harmonic transition-state theory on r2SCAN+rVV10//rev-vdW-DF2 run on reaction Ru(C6H6)(chd)* → Ru(C6H6)* + chd* on Ru(10-15) precovered with 5.9 CO per nm², 1.69 nm² cell, chd: 1,3-cyclohexadiene (remark: the same calculation in rev-vdW-DF2 missed its lab check on clean surfaces' barriers; the barrier may be too high, as the path starts above the reactants' lowest state; any barrier to entering the layer is left out; DFT didn't follow the whole path; may be too fast, as any rise to the separated fragments isn't counted) finished: log10 of the reaction probability per collision from the gas (300 °C, if the layer doesn't block it) = 0.0
harmonic transition-state theory on RPBE//rev-vdW-DF2 run on reaction Ir(cod)(Cp)* → Ir(cyclo[CCH2CH2CHCHCH2CH2CH])(Cp)* + H* on Ir(111) precovered with 5.6 CO per nm², 1.61 nm² cell, cod: 1,5-cyclooctadiene (remark: any barrier to entering the layer is left out; may be too fast, as any rise to the separated fragments isn't counted) finished: log10 of the reaction probability per collision from the gas (300 °C, if the layer doesn't block it) = -25.9
harmonic transition-state theory on optB88-vdW//rev-vdW-DF2 run on MoO2F2(ads) → MoOF2(ads) + O(ads) on Mo(110) at a CO precoverage of 10.7 nm⁻², lateral cell area: 1.12 nm² (remark: the same calculation in rev-vdW-DF2 missed its lab check on clean surfaces' barriers; the layer rearranges into a higher form than its reference, and a lower one may exist; any barrier to entering the layer is left out; may be too fast, as any rise to the separated fragments isn't counted) finished: log10 of the reaction probability per collision from the gas (300 °C, if the layer doesn't block it) = 0.0